Calculated properties

compound; symmetry; method; remark; result
CsAlH4; F-43m; HSE; -; calculated band gap 5.74 eV
strontium indium silicide Sr₂InSi; Amm2, no. 38; PET-OMAD-S (machine-learned potential); -; "shear modulus (Hill average) 21.88 GPa; Young's modulus (Hill average) 54.02 GPa; Poisson's ratio (Hill average) 0.234; longitudinal speed of sound in a polycrystal 3.836 km/s; transverse speed of sound in a polycrystal 2.260 km/s; elastic Debye temperature 237.8 K"
L12 ZrPt3; Pm-3m; r²SCAN; without LO-TO splitting; highest zone-center phonon 171 cm⁻¹
NiAuAgIn2; P3m1; PBEsol+DMFT; -; calculated band gap 0.00 eV